Simulation summary

Crystal & Symmetry & Method & Computed smallest valence-to-conduction band gap at the same k-point [eV] \\
\hline
trigonal K$_3$LiCr$_2$O$_8$ & P$\bar{3}$m1 & HSE06 & 4.343 \\